Computed values

sapphire (Al2O3), defect pair of substitutional yttrium on the aluminum site and substitutional chlorine on the oxygen site, charge 0, spin 1/2, about C1 symmetry, nucleus: Al with 6 O at 1.83 to 2.02 Å, 2.89 Å from the atom with the most spin / r2SCAN on HSE06 geometries (remark: this charge is never the stable one; the isotropic part lacks core polarization) / isotropic ²⁷Al HFCC 30.2 MHz / ²⁷Al dipolar hyperfine coupling b (A_∥ = a_iso + 2b) 0.27 MHz
wurtzite AlN (No. 186), defect pair of substitutional titanium on the aluminum site and substitutional silicon on the aluminum site, charge +1, spin 1/2, about C1 symmetry, nucleus: Al with 4 N at 1.88 to 1.89 Å, 3.13 Å from the atom with the most spin / r2SCAN on HSE06 geometries (remark: the isotropic part lacks core polarization) / isotropic ²⁷Al HFCC 11.5 MHz / ²⁷Al dipolar hyperfine coupling b (A_∥ = a_iso + 2b) 1.19 MHz